Simulation summary

1. ordered TiTaGe0.5Si0.5 (#99): DFT-LDA (remark: doubtful: it includes the strain energy of another functional's geometry) heat of formation -0.56 eV atom⁻¹